Compound	Symmetry	Case	Theory	Remark	Near-Fermi-level density of states (DOS, window half-width ≈ 0.2 eV) [states/eV per atom]
monoclinic V2MoS6	C2/m	2D form, 2 layers	r2SCAN	doubtful	0.351
tetragonal LaNiRuGe2	I-4m2	(100) surface plane, 6.1 Å film	HISS	-	0.319